Calculated properties

crystal	system	functional	remark	result
amorphous HfO₂ surface with an OH density of 6.7 nm⁻² and chemisorbed O-Ru(C₆H₆)(chd·H)* formed when Ru(C₆H₆)(chd) reacts at O-H* with H transferred to the chd ligand	reaction Ru(C6H6)(chd·H)* + H2 → RuH(C6H6)(chd·H)* + H* (with that H on an atom that held the fragment), 1.19 nm² cell	r2SCAN+rVV10	not checked against measurements; one patch of a glass that a learned potential made	energy of the adsorbed products relative to the separated reactants 0.45 eV
clean TiN(100) surface	Mo(CO)6 adsorbed on a full inhibitor layer of methanesulfonic acid (bound by MeSO3H → CH3SO3* + ½ H2; 5.6 per nm²), less one molecule per cell,, 1.78 nm² cell	r2SCAN+rVV10	not checked against measurements	molecular adsorption energy (negative if bound) -0.85 eV
bare W(110)	reaction WOCl4 → WOCl3* + Cl* at a full inhibitor layer of butanethiol (bound by BuSH → C4H9S* + ½ H2; 6.1 per nm²), less one molecule per cell,, 1.48 nm² cell	r2SCAN+rVV10	its electronic state is in doubt; the inhibitors move aside, over an unknown barrier; the reference layer relaxed to a lower form	Bader charge of the reacting Cl atom at the transition state -0.62 e
pristine cubic TaN(100), distorted	reaction C4H12NSi* + NH3 → C4H14N2Si + H* at a full inhibitor layer of bis(dimethylamino)dimethylsilane (bound by SiMe2(NMe2)2 → SiC4H12N* + C2H6N*; 1.3 per nm²), 1.54 nm² cell, gas at 10 Pa	transition-state theory on r2SCAN+rVV10	this method missed its lab check on layers' densities and losses; from a constrained structure, not a true saddle; its electronic state is in doubt; the ideal slab's distortion is peculiar to this cell; with estimated vibrations	decadic logarithm of the reaction probability per incident molecule at 250 °C -18.8
amorphous Si3N4 with 4.3 NH2 and 4.3 NH per nm²	bis(N,N'-diisopropylacetamidinato)manganese adsorbed, 2.33 nm² cell, gas at 10 Pa	transition-state theory on ωB97M-V//r2SCAN+rVV10	not checked against measurements; one patch of a glass that a learned potential made; the adsorbed molecule has a nearly broken bond; the slab has a lower form	log10 of the equilibrium fractional coverage by the intact molecule at 250 °C, ignoring reactions -3.1
H-terminated Si₀.₅Ge₀.₅(100)-(2×1) (one H per dimer atom)	reaction Ge-H* + Si3H8 → Ge-SiH(SiH3)2* + H2, 1.22 nm² cell, gas at 10 Pa	transition-state theory on ωB97M-V//r2SCAN+rVV10	r2SCAN+rVV10 missed its lab check on sticking probabilities; one random arrangement of the alloy	log10 of the net turnover frequency in s⁻¹ at 150 °C, neglecting competing reactions -19.9; log10 of the net turnover frequency in s⁻¹ at 250 °C, neglecting competing reactions -16.2; log10 of the net turnover frequency in s⁻¹ at 350 °C, neglecting competing reactions -13.6; log10 of the net turnover frequency in s⁻¹ at 450 °C, neglecting competing reactions -11.7
clean (110) facet of Mo	reaction C8H18O3P* + H2 → OctPO3H2 + H* at a full inhibitor layer of octylphosphonic acid (bound by OctPO3H2 → PC8H18O3* + ½ H2; 5.9 per nm²), 1.54 nm² cell	r2SCAN+rVV10	-	d_TS(H–O) of the bond formed in the reaction 1.13 Å; interatomic H–H distance at the TS for a bond that breaks 1.15 Å; O-Mo interatomic distance at the TS geometry (min. of 3 bonds broken in the reaction) 2.26 Å; longest of the 3 scissile O–Mo bond lengths in the TS geometry 3.21 Å; minimum possible magnitude of the transition state's imaginary frequency 481 cm-1; ΔZPE‡ relative to the separated reactants 0.09 eV
amorphous SiO₂ surface bearing 4.1 OH groups per nm²	reaction O-H* + MoCl5 → O-MoCl4* + HCl at a full inhibitor layer of (dimethylamino)dimethyl(3,3,3-trifluoropropyl)silane (bound by SiMe2(C2H4CF3)(NMe2) + H* → SiC5H10F3* + C2H7N; 2.1 per nm²), less one molecule per cell,, 1.45 nm² cell, gas at 10 Pa	transition-state theory on r2SCAN+rVV10	not checked against measurements; one patch of a glass that a learned potential made; the slab has a lower form; with estimated vibrations	log10 of the net turnover frequency in s⁻¹ at 250 °C, neglecting competing reactions 0.0; log10 of the net turnover frequency in s⁻¹ at 400 °C, neglecting competing reactions -0.2; log10 of the net turnover frequency in s⁻¹ at 550 °C, neglecting competing reactions -0.3
amorphous TiO₂ surface bearing 4.1 OH groups per nm²	Mo(C6H6)2 adsorbed, 1.46 nm² cell	HSE06-D3(BJ)//r2SCAN+rVV10	not checked against measurements; a structure isn't fully relaxed; an electron probably moves on adsorption; one patch of a glass that a learned potential made; the adsorbed molecule is an ion	molecular adsorption energy (negative if bound) -1.27 eV
bare Ru(0001)	reaction RuO4 → RuO4* (between the inhibitors) at a full inhibitor layer of 1-hexyne (bound by BuCCH → C6H9* + ½ H2; 6.3 per nm²), less one molecule per cell,, 1.57 nm² cell, gas at 10 Pa	transition-state theory on optB88-vdW//r2SCAN+rVV10	not checked against measurements; from a constrained structure, not a true saddle; the adsorbed precursor is ionized, so this holds only at about one per cell; the top may be a constrained point on the way into the layer; with estimated vibrations	log10 of the net turnover frequency in s⁻¹ at 150 °C, neglecting competing reactions 4.3; log10 of the net turnover frequency in s⁻¹ at 250 °C, neglecting competing reactions 4.1; log10 of the net turnover frequency in s⁻¹ at 350 °C, neglecting competing reactions 2.0
hydroxylated rutile SnO2(110), with 4.7 terminal OH and 4.7 bridging OH per nm²	reaction O-H* + MoO2Cl2 → O-MoOCl2(OH)*, 1.29 nm² cell, gas at 10 Pa	transition-state theory on rev-vdW-DF2//r2SCAN+rVV10	this method missed its lab check on sticking probabilities; a lower path may exist; other bonds change too; sensitive to the slab's thickness; with estimated vibrations	decadic logarithm of the rate coefficient in s⁻¹ for reaction out of the adsorbed state at 250 °C 9.0
amorphous MoO3 with 4.1 OH per nm² (a model of molybdenum's native oxide), carrying the product of O-H* + Ru(tmm)(CO)3 → O-Ru(CO)3(tmm·H)*	reaction Ru(CO)3(tmm·H)* + H2 → RuH(CO)3(tmm·H)* + H* (with that H on an atom that held the fragment), 1.46 nm² cell, gas at 10 Pa	transition-state theory on r2SCAN+rVV10	not checked against measurements; a lower path may exist; one patch of a glass that a learned potential made; the path was followed in a higher electronic state; with estimated vibrations	log10(A / s⁻¹) for the reaction from the adsorbed state at 250 °C 10.3; decadic logarithm of the rate coefficient in s⁻¹ for reaction out of the adsorbed state at 250 °C -7.7
clean (0001) facet of Co	dicarbonyl(cyclopentadienyl)cobalt adsorbed on a full inhibitor layer of (dimethylamino)trimethylsilane (bound by SiMe3(NMe2) → SiC5H14N* + ½ H2; 2.0 per nm²), 1.47 nm² cell, gas at 10 Pa	transition-state theory on optB88-vdW//r2SCAN+rVV10	not checked against measurements; with estimated vibrations	log10 of the equilibrium fractional coverage by the intact molecule at 250 °C, ignoring reactions 0.0
amorphous InGaZnO₄ surface bearing 6.9 OH groups per nm²	reaction O-H* + Hf(NEtMe)4 → O-Hf(NEtMe)3* + HNEtMe (Hf(NEtMe)4 = tetrakis(ethylmethylamido)hafnium), 2.33 nm² cell	rev-vdW-DF2//r2SCAN+rVV10	not checked against measurements; one patch of a glass that a learned potential made; other bonds change too; the slab has a lower form	energy of the adsorbed products relative to the separated reactants -2.89 eV; overall energy change of reaction from isolated reactants to isolated products -1.94 eV; ΔE_des (gaseous product) 0.95 eV
(NH₂ + H)/Si(100)-(2×1) (1 NH₂ and 1 H per dimer, all NH₂ on the same side of the row)	reaction N-H* + RuCp2 → N-Ru(C5H5)* + CpH (RuCp2 = bis(cyclopentadienyl)ruthenium), 1.18 nm² cell	HSE06-D3(BJ)//r2SCAN+rVV10	r2SCAN+rVV10 missed its lab check on barriers; a higher saddle may lie on the way	transition-state energy relative to the adsorbed state 2.49 eV; transition-state energy relative to the separated reactants 1.77 eV
OH-covered wurtzite CoO(0001) (5.7 bridging OH/nm²) as a model for the native oxide on Co	reaction [C4H9O3P]* + HfCl4 → Cl* + [C4H9O3P]HfCl3* at a full inhibitor layer of butylphosphonic acid (bound by BuPO3H2 → PC4H10O3* + H*; 2.8 per nm²), less one molecule per cell,, 1.40 nm² cell, gas at 10 Pa	transition-state theory on r2SCAN+rVV10	not checked against measurements; from a constrained structure, not a true saddle; with estimated vibrations	log10(A / s⁻¹) for the reaction from the adsorbed state at 250 °C 13.1; decadic logarithm of the rate coefficient in s⁻¹ for reaction out of the adsorbed state at 250 °C 3.1
hydroxylated wurtzite ZnO(0001), with 5.6 bridging OH per nm²	reaction O-[C3H9Si]* + MoO2Cl2 → O-MoOCl2(O[C3H9Si])* at a full inhibitor layer of (dimethylamino)trimethylsilane (bound by SiMe3(NMe2) + H* → SiC3H9* + C2H7N; 2.8 per nm²), less one molecule per cell,, 1.44 nm² cell, gas at 10 Pa	transition-state theory on HSE06-D3(BJ)//r2SCAN+rVV10	not checked against measurements; an unconfirmed saddle; other bonds change too; the polar slab has an unscreened field; with estimated vibrations	decadic logarithm of the rate coefficient in s⁻¹ for reaction out of the adsorbed state at 400 °C -5.3
bare NiAl(110)	reaction Ru(tmm)(CO)3 → Ru(CO)3* + tmm* (Ru(tmm)(CO)3 = tricarbonyl(trimethylenemethane)ruthenium), 0.92 nm² cell	optB88-vdW//r2SCAN+rVV10	r2SCAN+rVV10 missed its lab check on barriers; a higher saddle may lie on the way; the adsorbed molecule has a nearly broken bond; the saddle covers only part of the step; the saddle may be that of another motion	transition-state energy relative to the adsorbed state 0.34 eV
clean (111) facet of Cu	reaction Ru(EtCp)2 → C14H17Ru* + H* (by C-H scission; Ru(EtCp)2 = bis(ethylcyclopentadienyl)ruthenium) at a full inhibitor layer of p-toluidine (bound by toluidine → C7H8N* + ½ H2; 4.0 per nm²), less one molecule per cell,, 1.48 nm² cell, gas at 10 Pa	transition-state theory on rev-vdW-DF2//r2SCAN+rVV10	not checked against measurements; an unconfirmed saddle; assumes that the H is carried off; the inhibitors move aside, over an unknown barrier; with estimated vibrations	log10 of the net turnover frequency in s⁻¹ at 150 °C, neglecting competing reactions -5.0; log10 of the net turnover frequency in s⁻¹ at 250 °C, neglecting competing reactions -4.2; log10 of the net turnover frequency in s⁻¹ at 350 °C, neglecting competing reactions -3.6
hydroxylated hexagonal La₂O₃(0001) (10.0 OH/nm²)	MoO2Cl2 adsorbed, 1.20 nm² cell, gas at 10 Pa	transition-state theory on rev-vdW-DF2//r2SCAN+rVV10	not checked against measurements; includes a surface proton's move; the slab has a lower form; the surface has many forms, and lower ones may exist	log10 of the equilibrium fractional coverage by the intact molecule at 250 °C, ignoring reactions 0.0
bare TiSi₂(001) in the C54 phase	tris(acetylacetonato)ruthenium adsorbed, 1.57 nm² cell	rev-vdW-DF2//r2SCAN+rVV10	not checked against measurements; crowded by its periodic images; the adsorbed molecule has a nearly broken bond; the slab has a lower form	molecular adsorption energy (negative if bound) -6.41 eV
amorphous Al₂O₃ surface bearing 7.2 OH groups per nm²	reaction O-H* + Si3H8 → O-SiH(SiH3)2* + H2, 1.11 nm² cell	optB88-vdW//r2SCAN+rVV10	r2SCAN+rVV10 missed its lab check on barriers; a higher saddle may lie on the way; an unconfirmed saddle; one patch of a glass that a learned potential made; other bonds change too; the slab has a lower form	transition-state energy relative to the separated reactants 0.29 eV